Q: What does PBEsol ΔSCF on r2SCAN+rVV10 geometries give for an N atom (in C10H30N5Ta; bonded to 2 C and Ta, and to Hf of the surface; N-C 1.48 Å, N-Ta 2.70 Å, N-surface Hf 2.25 Å) of reacted Ta(NMe2)5 (split into C8H24N4Ta (on Hf and O) and C2H6N (on Hf)) on bare (001) surface of monoclinic HfO2 (0.95 nm⁻² coverage) (remark: its lab check passed, but had no case like this; the surface is metastable, as it has a lower form; includes a rearrangement of the slab; other products may be lower)?
A: The core-level N 1s binding energy (from the vacuum level of the adsorbate-free surface, calibrated to one measured line) is 403.10 eV.

Q: What does RPBE ΔSCF on r2SCAN+rVV10 geometries give for a surface N atom (bonded to 5 Ti, and to Si of the adsorbate; 0.1 Å above the adsorbate-free surface's top heavy atom) beside intact adsorbed SiCl2 on pristine TiN(100) (0.86 nm⁻² coverage) (remark: its lab check passed, but had no case like this)?
A: The core-level N 1s binding energy (from the Fermi level, calibrated to one measured line) is 397.36 eV and the core-level N 1s binding-energy shift (relative to the substrate's own line) is 0.14 eV.

Q: What does PBEsol ΔSCF on r2SCAN+rVV10 geometries give for an N atom (in C6H18N3Ti; bonded to 2 C and Ti) of reacted Ti(NMe2)4 (split into C6H18N3Ti (on N and Si) and C2H6N (on Si)) on bare (0001)-oriented β-Si3N4 surface (0.67 nm⁻² coverage) (remark: its lab check passed, but had no case like this; the surface is metastable, as it has a lower form; other products may be lower)?
A: The core-level N 1s binding energy (from the vacuum level of the adsorbate-free surface, calibrated to one measured line) is 403.57 eV and the core-level N 1s binding-energy shift (relative to the substrate's own line) is 0.76 eV.

Q: What does HSE06 ΔSCF on r2SCAN+rVV10 geometries give for an N atom (in a molecule with no bond to the surface; bonded to 2 C and Si; accepting an H bond from O) of intact adsorbed SiH3(NEt2) on α-cristobalite SiO2(101) slab with single (Q3) silanols at a coverage of 4.9 nm⁻² (0.61 nm⁻² coverage) (remark: its lab check passed, but had no case like this)?
A: The core-level N 1s binding energy (from the vacuum level of the adsorbate-free surface, calibrated to one measured line) is 404.46 eV.

Q: What does r2SCAN ΔSCF on r2SCAN+rVV10 geometries give for a surface N atom (bonded to 2 H and Si, and to Al of the adsorbate; donating an H bond to N; 0.1 Å below the adsorbate-free surface's top heavy atom) beside intact adsorbed AlEt3 on (NH2 + H)/Si(100)-(2×1) (one pair per dimer, all NH2 on one side of the row) (0.85 nm⁻² coverage) (remark: its lab check passed, but had no case like this)?
A: The core-level N 1s binding energy (from the vacuum level of the adsorbate-free surface, calibrated to one measured line) is 403.16 eV.

Q: What does HSE06 ΔSCF on r2SCAN+rVV10 geometries give for a surface N atom (bonded to 2 H and Al, and to Si of the adsorbate; 0.1 Å above the adsorbate-free surface's top heavy atom; one of 2 alike) beside intact adsorbed SiCl4 on AlN(10-10) surface with every topmost Al capped by one NH2 and every topmost N by one H (1.08 nm⁻² coverage) (remark: its lab check passed, but had no case like this)?
A: The core-level N 1s binding energy (from the vacuum level of the adsorbate-free surface, calibrated to one measured line) is 403.11 eV and the core-level N 1s binding-energy shift (relative to the substrate's own line) is 2.17 eV.